Simulation summary

According to AM05, Ta2HfNbCo6Ga2 (space group P3m1, trigonal) has a density of states within about 0.4 eV of the Fermi level of 1.171 states/eV per atom and an energy of mixing from TaNbCo3Ga and TaHfCo3Ga in the P-6m2 structure of 2.169 meV/atom.